With r²SCAN+SOC, we obtain for electrons in CaCO3-IIIb [P-1] a S (900 K, doping 1e+18 cm⁻³) of -801 μV K⁻¹, a S (900 K, doping 1e+19 cm⁻³) of -602 μV K⁻¹, a S (900 K, doping 1e+20 cm⁻³) of -404 μV K⁻¹ and a S (900 K, doping 1e+21 cm⁻³) of -210 μV K⁻¹.
Calculations on electrons in CuSbS3 [R-3] with HSE06+SOC yield a S (900 K, doping 1e+18 cm⁻³) of -420 μV K⁻¹, a S (900 K, doping 1e+19 cm⁻³) of -358 μV K⁻¹, a S (900 K, doping 1e+20 cm⁻³) of -194 μV K⁻¹ and a S (900 K, doping 1e+21 cm⁻³) of -76 μV K⁻¹.
Calculations on conduction electrons in WAlB [Cmcm, orthorhombic] with HSE06+SOC yield a S (900 K, doping 1e+18 cm⁻³) of -26 μV K⁻¹, a S (900 K, doping 1e+19 cm⁻³) of -26 μV K⁻¹, a S (900 K, doping 1e+20 cm⁻³) of -26 μV K⁻¹ and a S (900 K, doping 1e+21 cm⁻³) of -29 μV K⁻¹.
With HSE06+SOC, we obtain for positive charge carriers (holes) in ZnTi(SO4)3 [R3c, rhombohedral] (remark: The holes are so heavy that they may hop rather than move in bands, which the calculation assumes) a S (900 K, doping 1e+18 cm⁻³) of 873 μV K⁻¹, a S (900 K, doping 1e+19 cm⁻³) of 675 μV K⁻¹, a S (900 K, doping 1e+20 cm⁻³) of 476 μV K⁻¹ and a S (900 K, doping 1e+21 cm⁻³) of 276 μV K⁻¹.
Calculations on conduction electrons in RbAlAs2O7 [P-1, triclinic] with r²SCAN+SOC yield a S (900 K, doping 1e+18 cm⁻³) of -548 μV K⁻¹, a S (900 K, doping 1e+19 cm⁻³) of -351 μV K⁻¹ and a S (900 K, doping 1e+20 cm⁻³) of -168 μV K⁻¹.
Calculations on holes in AgPb2Br5 [C2/c] with r²SCAN+SOC yield a S (900 K, doping 1e+18 cm⁻³) of 653 μV K⁻¹, a S (900 K, doping 1e+19 cm⁻³) of 455 μV K⁻¹, a S (900 K, doping 1e+20 cm⁻³) of 257 μV K⁻¹ and a S (900 K, doping 1e+21 cm⁻³) of 79 μV K⁻¹.
Calculations on positive charge carriers (holes) in orthorhombic SiP with r²SCAN+SOC yield a S (900 K, doping 1e+18 cm⁻³) of 681 μV K⁻¹, a S (900 K, doping 1e+19 cm⁻³) of 488 μV K⁻¹, a S (900 K, doping 1e+20 cm⁻³) of 292 μV K⁻¹ and a S (900 K, doping 1e+21 cm⁻³) of 110 μV K⁻¹.
With HSE06+SOC, we obtain for holes in alpha-MoSi2 [I4/mmm] a S (900 K, doping 1e+18 cm⁻³) of 5 μV K⁻¹, a S (900 K, doping 1e+19 cm⁻³) of 6 μV K⁻¹, a S (900 K, doping 1e+20 cm⁻³) of 6 μV K⁻¹ and a S (900 K, doping 1e+21 cm⁻³) of 12 μV K⁻¹.
With r²SCAN+SOC, we obtain for positive charge carriers (holes) in SbAsSe3 [P21/m, monoclinic] (remark: The undoped crystal's own electrons and holes change the coefficient by 10 μV/K or more up to 10¹⁹ per cm³ at 600 K and up to 10²⁰ at 900 K, and the second set's often at heavier doping and lower temperature too. Those values, of which some even have their sign reversed, hang on the gap, and on giving electrons and holes the same relaxation time. r2SCAN usually makes a gap too narrow. HSE06 gives these bands a gap of 0.54 eV) a S (900 K, doping 1e+18 cm⁻³) of -41 μV K⁻¹, a S (900 K, doping 1e+19 cm⁻³) of 12 μV K⁻¹, a S (900 K, doping 1e+20 cm⁻³) of 246 μV K⁻¹ and a S (900 K, doping 1e+21 cm⁻³) of 130 μV K⁻¹.
With HSE06+SOC, we obtain for electrons in MgBeTe2 [P-4m2] a S (900 K, doping 1e+18 cm⁻³) of -673 μV K⁻¹, a S (900 K, doping 1e+19 cm⁻³) of -475 μV K⁻¹, a S (900 K, doping 1e+20 cm⁻³) of -281 μV K⁻¹ and a S (900 K, doping 1e+21 cm⁻³) of -123 μV K⁻¹.
With r²SCAN+SOC, we obtain for electrons in C6H6N4O3Pb [P-1] (remark: The electrons are so heavy that they may hop rather than move in bands, which the calculation assumes) a S (900 K, doping 1e+18 cm⁻³) of -758 μV K⁻¹, a S (900 K, doping 1e+19 cm⁻³) of -559 μV K⁻¹, a S (900 K, doping 1e+20 cm⁻³) of -360 μV K⁻¹ and a S (900 K, doping 1e+21 cm⁻³) of -148 μV K⁻¹.
With r²SCAN+SOC, we obtain for conduction electrons in Ti2TlC MAX phase (remark: The undoped crystal's own electrons and holes change the coefficient by 10 μV/K or more up to 10²¹ per cm³ at 300 K, up to 10²¹ at 600 K and up to 10²¹ at 900 K, and the second set's often at heavier doping and lower temperature too. Those values, of which some even have their sign reversed, hang on the overlap, and on giving electrons and holes the same relaxation time. r2SCAN can close a real gap. HSE06 gives these bands no gap) a S (900 K, doping 1e+18 cm⁻³) of 29 μV K⁻¹, a S (900 K, doping 1e+19 cm⁻³) of 29 μV K⁻¹, a S (900 K, doping 1e+20 cm⁻³) of 29 μV K⁻¹ and a S (900 K, doping 1e+21 cm⁻³) of 28 μV K⁻¹.
With r²SCAN+SOC, we obtain for conduction electrons in ZnVAsO6 [P-31c, trigonal] a S (900 K, doping 1e+18 cm⁻³) of -756 μV K⁻¹, a S (900 K, doping 1e+19 cm⁻³) of -559 μV K⁻¹, a S (900 K, doping 1e+20 cm⁻³) of -364 μV K⁻¹ and a S (900 K, doping 1e+21 cm⁻³) of -189 μV K⁻¹.
With HSE06+SOC, we obtain for electrons in Zn4Si2O7(OH)2·H2O [Imm2] a S (900 K, doping 1e+18 cm⁻³) of -529 μV K⁻¹, a S (900 K, doping 1e+19 cm⁻³) of -333 μV K⁻¹ and a S (900 K, doping 1e+20 cm⁻³) of -152 μV K⁻¹.
Calculations on conduction electrons in Ag2PbGeS4 [Ama2, orthorhombic] with HSE06+SOC yield a S (900 K, doping 1e+18 cm⁻³) of -703 μV K⁻¹, a S (900 K, doping 1e+19 cm⁻³) of -505 μV K⁻¹, a S (900 K, doping 1e+20 cm⁻³) of -308 μV K⁻¹ and a S (900 K, doping 1e+21 cm⁻³) of -120 μV K⁻¹.
Calculations on conduction electrons in YCuMgSe3 [P21/m, monoclinic] with r²SCAN+SOC (remark: The undoped crystal's own electrons and holes change the coefficient by 10 μV/K or more up to 10¹⁸ per cm³ at 900 K, and the second set's often at heavier doping and lower temperature too. Those values hang on the gap, and on giving electrons and holes the same relaxation time. r2SCAN usually makes a gap too narrow. HSE06 gives these bands a gap of 1.54 eV) yield a S (900 K, doping 1e+18 cm⁻³) of -510 μV K⁻¹, a S (900 K, doping 1e+19 cm⁻³) of -356 μV K⁻¹ and a S (900 K, doping 1e+20 cm⁻³) of -173 μV K⁻¹.
With HSE06+SOC, we obtain for conduction electrons in C16H20FeN14S2 [P-1, triclinic] (remark: The electrons are so heavy that they may hop rather than move in bands, which the calculation assumes) a S (900 K, doping 1e+18 cm⁻³) of -778 μV K⁻¹, a S (900 K, doping 1e+19 cm⁻³) of -580 μV K⁻¹, a S (900 K, doping 1e+20 cm⁻³) of -381 μV K⁻¹ and a S (900 K, doping 1e+21 cm⁻³) of -182 μV K⁻¹.
Calculations on conduction electrons in monoclinic GeAs [C2/m, monoclinic] with r²SCAN+SOC (remark: The undoped crystal's own electrons and holes change the coefficient by 10 μV/K or more up to 10¹⁹ per cm³ at 900 K, and the second set's often at heavier doping and lower temperature too. Those values hang on the gap, and on giving electrons and holes the same relaxation time. r2SCAN usually makes a gap too narrow. HSE06 gives these bands a gap of 0.93 eV) yield a S (900 K, doping 1e+18 cm⁻³) of -273 μV K⁻¹, a S (900 K, doping 1e+19 cm⁻³) of -459 μV K⁻¹, a S (900 K, doping 1e+20 cm⁻³) of -290 μV K⁻¹ and a S (900 K, doping 1e+21 cm⁻³) of -132 μV K⁻¹.
Calculations on positive charge carriers (holes) in Ba3Ge6O12N2 [P-3, trigonal] with HSE06+SOC yield a S (900 K, doping 1e+18 cm⁻³) of 802 μV K⁻¹, a S (900 K, doping 1e+19 cm⁻³) of 603 μV K⁻¹, a S (900 K, doping 1e+20 cm⁻³) of 405 μV K⁻¹ and a S (900 K, doping 1e+21 cm⁻³) of 205 μV K⁻¹.
Calculations on positive charge carriers (holes) in BaSr3Ti4O12 [P4/mmm, tetragonal] with r²SCAN+SOC yield a S (900 K, doping 1e+18 cm⁻³) of 846 μV K⁻¹, a S (900 K, doping 1e+19 cm⁻³) of 648 μV K⁻¹, a S (900 K, doping 1e+20 cm⁻³) of 450 μV K⁻¹ and a S (900 K, doping 1e+21 cm⁻³) of 254 μV K⁻¹.
Calculations on positive charge carriers (holes) in K2Pt(IO3)6 [R-3, rhombohedral] with r²SCAN+SOC (remark: The holes are so heavy that they may hop rather than move in bands, which the calculation assumes) yield a S (900 K, doping 1e+18 cm⁻³) of 740 μV K⁻¹, a S (900 K, doping 1e+19 cm⁻³) of 542 μV K⁻¹, a S (900 K, doping 1e+20 cm⁻³) of 342 μV K⁻¹ and a S (900 K, doping 1e+21 cm⁻³) of 133 μV K⁻¹.
With r²SCAN+SOC, we obtain for conduction electrons in tetragonal NaBH4 [P42/nmc, tetragonal] a S (900 K, doping 1e+18 cm⁻³) of -700 μV K⁻¹, a S (900 K, doping 1e+19 cm⁻³) of -502 μV K⁻¹, a S (900 K, doping 1e+20 cm⁻³) of -311 μV K⁻¹ and a S (900 K, doping 1e+21 cm⁻³) of -151 μV K⁻¹.
With HSE06+SOC, we obtain for conduction electrons in triclinic Na4P4O12·4H2O a S (900 K, doping 1e+18 cm⁻³) of -557 μV K⁻¹, a S (900 K, doping 1e+19 cm⁻³) of -360 μV K⁻¹ and a S (900 K, doping 1e+20 cm⁻³) of -174 μV K⁻¹.
Calculations on holes in PbTeO3 [P41] with r²SCAN+SOC yield a S (900 K, doping 1e+18 cm⁻³) of 815 μV K⁻¹, a S (900 K, doping 1e+19 cm⁻³) of 617 μV K⁻¹, a S (900 K, doping 1e+20 cm⁻³) of 418 μV K⁻¹ and a S (900 K, doping 1e+21 cm⁻³) of 219 μV K⁻¹.
Calculations on positive charge carriers (holes) in ordered SrSe0.5S0.5 [R-3m, rhombohedral] with HSE06+SOC yield a S (900 K, doping 1e+18 cm⁻³) of 671 μV K⁻¹, a S (900 K, doping 1e+19 cm⁻³) of 474 μV K⁻¹, a S (900 K, doping 1e+20 cm⁻³) of 283 μV K⁻¹ and a S (900 K, doping 1e+21 cm⁻³) of 130 μV K⁻¹.
Calculations on positive charge carriers (holes) in YGeF7 [P21, monoclinic] with HSE06+SOC (remark: The holes are so heavy that they may hop rather than move in bands, which the calculation assumes) yield a S (900 K, doping 1e+18 cm⁻³) of 868 μV K⁻¹, a S (900 K, doping 1e+19 cm⁻³) of 669 μV K⁻¹, a S (900 K, doping 1e+20 cm⁻³) of 471 μV K⁻¹ and a S (900 K, doping 1e+21 cm⁻³) of 275 μV K⁻¹.
Calculations on conduction electrons in BaTa2O6 [P-31m, trigonal] with r²SCAN+SOC (remark: The electrons are so heavy that they may hop rather than move in bands, which the calculation assumes) yield a S (900 K, doping 1e+18 cm⁻³) of -909 μV K⁻¹, a S (900 K, doping 1e+19 cm⁻³) of -711 μV K⁻¹, a S (900 K, doping 1e+20 cm⁻³) of -512 μV K⁻¹ and a S (900 K, doping 1e+21 cm⁻³) of -314 μV K⁻¹.
Calculations on holes in SmAsO4 [I41/amd] with HSE yield a S (900 K, doping 1e+18 cm⁻³) of 875 μV K⁻¹, a S (900 K, doping 1e+19 cm⁻³) of 677 μV K⁻¹, a S (900 K, doping 1e+20 cm⁻³) of 478 μV K⁻¹ and a S (900 K, doping 1e+21 cm⁻³) of 280 μV K⁻¹.
Calculations on electrons in PdGeS3 [C2/m] with HSE06+SOC yield a S (900 K, doping 1e+18 cm⁻³) of -680 μV K⁻¹, a S (900 K, doping 1e+19 cm⁻³) of -483 μV K⁻¹, a S (900 K, doping 1e+20 cm⁻³) of -291 μV K⁻¹ and a S (900 K, doping 1e+21 cm⁻³) of -134 μV K⁻¹.
Calculations on electrons in Zn(NH3)CO3 [Pna21] with r²SCAN+SOC yield a S (900 K, doping 1e+18 cm⁻³) of -574 μV K⁻¹, a S (900 K, doping 1e+19 cm⁻³) of -377 μV K⁻¹ and a S (900 K, doping 1e+20 cm⁻³) of -190 μV K⁻¹.
With HSE06+SOC, we obtain for conduction electrons in Ba2MgUO6 [Fm-3m, cubic] (remark: The electrons are so heavy that they may hop rather than move in bands, which the calculation assumes) a S (900 K, doping 1e+18 cm⁻³) of -821 μV K⁻¹, a S (900 K, doping 1e+19 cm⁻³) of -626 μV K⁻¹, a S (900 K, doping 1e+20 cm⁻³) of -427 μV K⁻¹ and a S (900 K, doping 1e+21 cm⁻³) of -223 μV K⁻¹.
Calculations on positive charge carriers (holes) in Li2CaTa2O7 [Cmcm, orthorhombic] with HSE06+SOC yield a S (900 K, doping 1e+18 cm⁻³) of 878 μV K⁻¹, a S (900 K, doping 1e+19 cm⁻³) of 680 μV K⁻¹, a S (900 K, doping 1e+20 cm⁻³) of 481 μV K⁻¹ and a S (900 K, doping 1e+21 cm⁻³) of 285 μV K⁻¹.